Calculated properties

Task: estimate the HSE06 result for a neutral Ga-on-In antisite in InGa2Te4 (I-4) (35-atom cell, from the pure elements) (remark: doubtful: it includes the strain energy of another functional's geometry).
Answer: ΔEf -0.06 eV

Q: What does PBEsol give for a neutral Ti vacancy defect in ordered TiTa0.5Nb0.5Co6 (P4/mmm) (32-atom supercell, referenced to the pure elements) (remark: doubtful: the cells may be in different spin or electronic states, so their differences needn't come from the stated change)?
A: The ΔEf is 4.55 eV.

Q: What does HSE06 give for PdGeBi (C2/m)?
A: The density of electronic states g(E) within roughly 0.2 eV on either side of the Fermi level is 0.303 states/eV per atom.

Task: estimate the HSE03 result for the (100) face of La4In2O (I4/mmm) (4.9-Å-thick slab) (remark: doubtful: it includes the strain energy of another functional's geometry).
Answer: γ_surf 0.80 J/m²